Crystal & Functional & Hirshfeld charge on Ru in the product [e] \\
\hline
gas-phase reaction of Ru(CO)4 with PH3 giving the oxidative-addition product RuH(PH2)(CO)4 & ωB97X-D3(BJ) & 0.20 \\